* Mo₅Si₃ (molybdenum silicide) [I4/mcm, no. 140], Mo self-interstitial, having pushed one Si off its site: RPBE + defect scattering theory (remark: not checked against measurements; less reliable, as a host atom has left its site) direction-averaged residual resistivity per atomic percent in the dilute limit 117 μΩ cm per at.%
* benzotriazole adsorbed on amorphous SiO2 with 4.1 Si-CH3 per nm², coverage 0.69 per nm², intact: r2SCAN+rVV10 (remark: one small patch, and a learned potential made the glass) q_ads (Bader, net) 0.01 e, adsorption-induced vacuum level shift 0.23 eV
* gaseous methylamine (MeNH2), N atom (bonded to 2 H and C), isolated molecule: r2SCAN ΔSCF on r2SCAN+rVV10 geometries N 1s core ionization energy (vacuum-level reference, calibrated using one measured peak) 405.10 eV, N 1s CLS relative to N coordinated to 3 H in an isolated NH₃ molecule -0.42 eV, N 1s binding-energy shift excluding final-state relaxation, relative to N coordinated to 3 H in gaseous NH₃ 0.04 eV, final-state effect on the N 1s core-electron binding energy shift from N bonded to 3 H in gaseous NH₃ -0.46 eV
* Si0.5Ge0.5(100)-(2×1), with one F on each dimer atom, etch step (*Ge)2(*SiF)GeF + F(g) → (*Ge)(*SiF)GeF2 + *Ge• (F• breaking the Ge-Ge back bond), 1.22 nm² cell: r2SCAN+rVV10 (remark: this method missed its lab check on barriers; no saddle was found; one random arrangement of the alloy; semilocal DFT tends to lower or remove radicals' barriers) activation energy referenced to the starting configuration of the path 0.00 eV
* bare TiN(100), ordered monolayer of the phosphonic acid C10H6F17O3P (R-PO(OH)2 → RPO3H* + ½ H2, R = 1H,1H,2H,2H-perfluorodecyl), 3.2 molecules per nm², 2 per cell: optB88-vdW on rev-vdW-DF2 geometries (remark: not checked against measurements) SAM formation energy per molecule vs the unfunctionalized surface and gas-phase precursor (negative if exothermic) -4.35 eV
* amorphous InGaZnO4 (cooled at 3 K/ps), Ga atom (bonded to 5 O at 1.83 to 2.31 Å), defect-free, quenched sample 1: r²SCAN (remark: such values missed their lab check; a learned potential made the glass) quadrupole interaction constant C_Q of the ⁷¹Ga nucleus 16.2 MHz, asymmetry ηQ of the quadrupole coupling tensor 0.80
* the gas-phase dissociative ionization e⁻ + InOCl → InO⁺ (as loosely held pieces) + Cl + 2 e⁻: PBE0-D3(BJ)//ωB97X-D3(BJ) (remark: not checked against measurements) minimum energy thermochemically required for the reaction at 0 K 12.02 eV
* the reaction WOF4* + Si* → WOF3* + SiF* on W(110): harmonic transition-state theory on RPBE//rev-vdW-DF2 log10 of the site-normalized forward rate constant in s⁻¹ at unit coverages, 200 °C 7.4, log10 of the site-normalized forward rate constant in s⁻¹ at unit coverages, 300 °C 8.4, log10 of the site-normalized forward rate constant in s⁻¹ at unit coverages, 400 °C 9.1, log10(k_rev/s⁻¹) at 300 °C, per site at unit coverages -3.4
* 180° ferroelectric domain wall parallel to (100) in the polar orthorhombic (Pca2_1) phase of ZrO₂, with the tetragonal pattern kept and the polar layers in register, at -1% biaxial strain across the polar axis: LDA on r2SCAN+rVV10 geometries (remark: not checked against measurements) domain wall energy 217.1 mJ/m², rigid-wall hopping barrier for one step, O staying in its cation tetrahedron 57.8 mJ/m²
* SiO₂ on Si₀.₇₅Ge₀.₂₅(001) pseudomorphic to Si, Si atom (bonded to 3 Si at 2.36 to 2.62 Å and 1 Ge at 2.41 Å; 2.2 Å from the defect's centre; 3.3 Å into the Si0.75Ge0.25 from the interface) at a Si vacancy (charge -2; 4.8 Å into the Si0.75Ge0.25 from the interface) in a stack: HSE06 ΔSCF (remark: atoms' shifts narrowly missed their lab check; one small model of the interface; the alloy is an ordered stand-in; the frozen core made Si's shifts 12% too large in test molecules) EB(Si 2p, with defect) − EB(Si 2p, same atom without defect) -1.06 eV
* gas-phase DEA reaction PF₃ + e⁻ → PF₂⁻ + F: PBE0-D3(BJ)//ωB97X-D3(BJ) (remark: not checked against measurements) minimum energy thermochemically required for the reaction at 0 K 4.79 eV
* H2Se adsorbed on bare Co(0001), coverage 1.19 per nm², intact: vdW-DF2 (remark: at best metastable, as a reacted form is lower in r2SCAN+rVV10) shortest interfacial Se-Co bond, adsorbate Se to substrate Co 2.60 Å
* *CH₃CH₂C(O)CHCHCCH + *O → *CH₃CHC(O)CHCHCCH + *OH on Mo(110): optB88-vdW//rev-vdW-DF2 (remark: not checked against measurements) energy change of the surface reaction, each species adsorbed on its own 0.82 eV
* gaseous RuMeCl3⁻, doublet, anion of: trichloro(methyl)ruthenium: ωB97X-D3(BJ) (remark: a ground state's spin is unsure) Ru–C separation 1.994 Å, shortest center-to-ligand Ru-Cl distance 2.248 Å, longest center-to-ligand Ru–Cl distance 2.309 Å, minimum C-Ru-Cl angle 97 deg, θ_max(C–Ru–Cl) 105 deg, smallest angle between two Ru–Cl bonds at the same Ru atom 101 deg
* vacant O site near the interface of orthorhombic-phase Hf₀.₅Zr₀.₅O₂(100) on amorphous SiO₂, 1.8 Å into the amorphous SiO2 from interface 1, total charge 0, reaction: Si-Si + H2O → Si-OH + H-Si: HISS + transition-state theory with a kT/h prefactor (remark: one path at one site in one model; not checked against measurements) log10 of the zero-point-energy-corrected forward reaction frequency in Hz (s⁻¹) at 125 °C -14.5, log10 of the zero-point-energy-corrected forward reaction frequency in Hz (s⁻¹) at 400 °C -3.1, base-10 logarithm of the reverse rate constant (s⁻¹) including zero-point energy at 125 °C -12.2, base-10 logarithm of the reverse rate constant (s⁻¹) including zero-point energy at 400 °C -1.7
* α-Ga2O3 [R-3c], B on Ga's site, neutral, B relaxed off the site, averaged over directions: r2SCAN + T-matrix and Boltzmann transport (remark: this method missed its lab check; the change in the bonds probably reaches beyond the atoms calculated) defect density threshold for 10% suppression of κph at T = 300 K 5.8e+19 cm^-3, defect density threshold for 50% suppression of κph at T = 300 K 1e+21 cm^-3
* intermetallic HfAl [Cmcm, no. 63], substitutional Hf on the Al sublattice paired with a single Al vacancy: r²SCAN (remark: not checked against measurements; uses lower magnetic states in which it wasn't relaxed) migration volume ΔVm along [001] 2.7 Å^3, Vineyard attempt frequency along c 2.1 THz, modulus of the saddle-point imaginary phonon frequency for c-axis migration 1.0 THz
* gaseous IrOF, name: fluorooxoiridium: ωB97M-V//ωB97X-D3(BJ) (remark: not checked against measurements; spin-contaminated) vertical detachment energy (VDE) of the anion 2.67 eV
* H⁻ + CH₂FCH dissociation channel of the weakly bound gas-phase adduct CH₂FCH₂⁻, parent molecule: 2-fluoroethyl radical: ωB97M-V//ωB97X-D3(BJ) (remark: not checked against measurements; a ground state's spin is unsure) ΔE of dissociation at 0 K 5.68 eV
* amorphous InGaZnO_x (In/Ga/Zn molar ratio 5/1/3), O atom (bonded to 1 In, 1 Ga and 1 Zn; 3.23 Å from the defect) at interstitial H (charge +1; as a hydroxyl; nearest metals Ga at 2.4 Å, Zn at 2.5 Å, Zn at 2.6 Å, Zn at 3.1 Å and Ga at 3.2 Å): r²SCAN (remark: not checked against measurements; a learned potential made the glass; includes a lasting rearrangement of the glass; without the cell's charged background, about 0.2 eV higher per unit of positive charge; with the core hole its sign may differ) initial-state O 1s core-level binding energy shift relative to the O average in the defect-free film 0.28 eV, change in the atom's initial-state O 1s binding energy on introducing the defect -0.05 eV
* P42/nmc-phase HfO₂ whose cation sites are 6.25% Mn and whose O sites are 3.12% vacant, the vacancies compensating the dopant, stress-free, one quasi-random Hf30Mn2O62 cell: r2SCAN+rVV10 (remark: not checked against measurements; the tetragonal cell is distorted, and is tetragonal only on average) shortest axis of the pseudocubic unit cell 5.068 Å, intermediate-length cell edge in the pseudocubic setting 5.083 Å, largest pseudocubic lattice parameter 5.121 Å
* amorphous InGaZnO_x (In/Ga/Zn molar ratio 3/1/1), Zn atom (bonded to 5 O at 1.91 to 2.37 Å), defect-free, quenched sample 3: LAK on r2SCAN geometries (remark: such values missed their lab check; a learned potential made the glass) nuclear quadrupole coupling constant C_Q of ⁶⁷Zn 44.5 MHz
* single gas-phase pair of neutral Sc and Lu atoms, lowest electronic state found, head-on collision, by centre-of-mass energy: scalar-relativistic r2SCAN (remark: not checked against measurements) r_min at 1000 eV 0.606 Å, r_min at 3000 eV 0.4342 Å
* gaseous SiEt3, name: triethylsilicon: r2SCAN-D4//ωB97X-D3(BJ) (remark: not checked against measurements) ionisation energy (vertical) 7.09 eV, adiabatic ionization energy 6.07 eV, electron affinity at the fixed neutral geometry 0.22 eV, vertical detachment energy (VDE) of the anion 1.36 eV
* Si₃N₄ with an amorphous structure, reaction Si-N + NH3 → Si-NH2 + H-N of one molecule with one Si-N bond, at one 1.84 Å bond picked as typical, with the attacked Si bonded to 4 N, and the leaving N to 3 Si at angles of 102° and 118° to the bond: transition-state theory on r2SCAN+rVV10 (remark: not checked against measurements; a learned potential made the glass; other bonds change too; may be several orders of magnitude too high; the highest of 2 saddles; a higher saddle may lie on the way; no tunnelling or back reaction) lg r at 25 °C (reaction frequency r per bond in s⁻¹, gas uptake equilibrated at 1 bar) -35.6
* wet-etch step in which aqueous OH⁻ breaks the Si-H bond of SiGe (modeled as the cluster SiH(GeH₃)₂-H), 3 further explicit waters, etchant at 1 mol/L, associative path: LC-ωPBE-D3(BJ)/SMD//B3LYP-D4 (remark: this method missed its lab check; the change with temperature is unreliable) log10 of the per-bond transition state theory rate in s⁻¹ at 80 °C in 1 M etchant -0.4
* Hf dopant on the Ti sublattice at the (100)-plane 180° domain wall in tetragonal BaTiO₃, with a and b clamped to SrTiO3, charge 0, defect at (0.5, 0.5, 0.5) of the non-polar parent's cell, one defect per 65 Å² of wall, wall moving held flat: r2SCAN+rVV10 (remark: not checked against measurements) activation energy for the domain wall to step through the defect (easier direction) 0.165 eV, Ea for the wall step through the defect, harder direction 0.165 eV, maximum cumulative energy rise as the domain wall passes the defect, easier direction 0.323 eV, overall migration barrier of the domain wall past the defect in the harder direction 0.323 eV, activation energy for motion of an equal area of pristine domain wall 0.296 eV
* electron-impact dissociative attachment of ClCO gas forming CCl and O⁻: ωB97M-V//ωB97X-D3(BJ) (remark: not checked against measurements) minimum energy thermochemically required for the reaction at 0 K 5.77 eV
* gas-phase abstraction Ru(dmbd)(CO)3 + H → Ru(CH3C(CH2)C(CH2)CH2)(CO)3 + H2, dmbd: 2,3-dimethylbutadiene: ωB97M-V//ωB97X-D3(BJ) Eckart transmission coefficient for the highest-energy transition state at 100 °C 4.4, Eckart transmission coefficient for the highest-energy transition state at 200 °C 2.4, Eckart transmission coefficient for the highest-energy transition state at 300 °C 1.8, Eckart transmission coefficient for the highest-energy transition state at 400 °C 1.5
* clean (-111)-oriented monoclinic HfO₂ surface, surface Hf atom (bonded to 6 O, and to C of the adsorbate; 1.4 Å below the adsorbate-free surface's top heavy atom) beside intact adsorbed Ru(EtCp)2, coverage 0.76 per nm²: r2SCAN ΔSCF on r2SCAN+rVV10 geometries (remark: its lab check passed, but had no case like this; its calibration, in a metal, may not carry over; less sure for a transition metal in a compound) EB(Hf 4f7/2) (adsorbate-free surface E_vac = 0, calibrated to one experimental line) 21.62 eV
* zinc blende GaAs, Se incorporated on the As sublattice, charge +1, no free-carrier scattering, 1e20 defects/cm³: HSE06 (partly with r2SCAN force constants) + T-matrix and Boltzmann transport (remark: the same calculation in r2SCAN missed its lab check on dopants that give free carriers) avg. phonon-defect scattering rate (ΔM only, f = 0.5 THz) 3.5e-05 ns⁻¹, avg. phonon-defect scattering rate (ΔM only, f = 1 THz) 0.00066 ns⁻¹, avg. phonon-defect scattering rate (ΔM only, f = 1.5 THz) 0.0048 ns⁻¹, avg. phonon-defect scattering rate (ΔM only, f = 2 THz) 0.035 ns⁻¹, avg. phonon-defect scattering rate (ΔM only, f = 3 THz) 0.067 ns⁻¹, avg. phonon-defect scattering rate (ΔM only, f = 4 THz) 0.022 ns⁻¹
* Mg at the (10-12)[1-210] symmetric tilt grain boundary in hcp Ru, substituting for Ru, 5.84 solute atoms per nm²: PBEsol + Landauer transport (remark: the same calculation in r2SCAN missed its lab check on pure metals' clean boundaries; may not be converged) solute-induced increase in specific grain boundary resistance 0.351 fΩ m², area-specific resistance 0.895 fΩ m², mean electron reflection probability 60.8 %, area-normalized Landauer conductance 0.6791 ×10¹⁵ S/m²